Computed values

According to r2SCAN+U, B2NiO6Pt (space group R-3, #148) has an EFG tensor eigenvalue V_zz for Ni of -0.52 ×10²¹ V/m², a Ni-site field-gradient asymmetry parameter of 0.00, a magnitude of the Ni quadrupole coupling constant of 2.05 MHz, a highest Ni NQR frequency of 1.03 MHz, an EFG tensor eigenvalue V_zz for B of 2.72 ×10²¹ V/m² and a B-site field-gradient asymmetry parameter of 0.00.

At the r²SCAN level, CaMg2Sr2 (space group P4/mbm, #127) shows an EFG tensor eigenvalue V_zz for Sr of 2.19 ×10²¹ V/m², a Sr-site field-gradient asymmetry parameter of 0.24, a magnitude of the Sr quadrupole coupling constant of 16.2 MHz, a highest Sr NQR frequency of 2.68 MHz, an EFG tensor eigenvalue V_zz for Ca of 1.19 ×10²¹ V/m² and a Ca-site field-gradient asymmetry parameter of 0.00.